Mg₃Te₂Se (Cmc2₁) was studied in DFT-HSE06, where its theoretical band gap equals 3.37 eV.
Within r²SCAN+U, CuCr2O4 (I41/amd) is found to have an energy lowering from the most stable collinear to a non-collinear spin structure of 5.7 meV per magnetic atom, a non-collinear energy gain ΔE at fixed cell and atomic positions of 4.2 meV per magnetic atom, an E(lowest coplanar or collinear) − E(noncoplanar) of 0.0 meV per magnetic atom, an energy lowering from the trial's own spin structure to the most stable one found, whether collinear or non-collinear of 5.7 meV per magnetic atom, a spin-spin angle θ_ij of the nearest noncollinear pair of 112 degrees and a net magnetisation per magnetic atom with non-collinear spins allowed of 0.79 μ_B.
Gd₃InO₆ (R-3) was studied in derived from displacements and Berry phases for the dielectric response (r²SCAN+rVV10), where its lowest IR-active phonon frequency equals 188 1/cm.
Within DFT-HSE06, BaMg5O6 (C2/m) is found to have a theoretical smallest direct band-gap energy E_g,dir of 5.27 eV.
Within HSE06 with spin-orbit coupling, hexagonal zinc telluride (P6₃mc) is found to have a Rashba contribution to the spin texture at the conduction band edge (HSE06) of 100 %, a fraction of the CBM spin texture along a single axis (HSE06) of 50 %, an overall single-axis fraction of the CBM spin texture (HSE06) of 50 %, a valley splitting at the valence band maximum (HSE06) of 0.000 meV and an E_g^dir − E_g (HSE06+SOC) of 0.00 eV.
K2ThS3 (C2/m) was studied in DFT-r2SCAN, where its r2SCAN electronic dielectric constant equals 4.08.
Within r²SCAN+U, Y₂VO₅ (C2/c) is found to have a min. optical phonon freq. of 60 1/cm.
Within AMSET without the carriers' screening of phonons (r²SCAN's bands fitted to HSE06's, with spin-orbit coupling), MgZn₄Te₅ (P3m1) is found to have a ratio of POP to total scattering rate for holes in the pristine crystal at T = 900 K of 95 %, an AMSET p-type PF_best/PF_worst at 900 K and the optimal doping for the best axis of 6.0, a (S²σ)_max for hole doping along the highest-PF axis (AMSET, T = 900 K) of 13.9 μW/(cm K²), a p-type conductivity at p = 10¹⁹ cm⁻³ and 900 K (AMSET) of 15 S/cm and a μ_h (p = 10¹⁹ cm⁻³, 900 K, AMSET) of 9 cm²/(V s).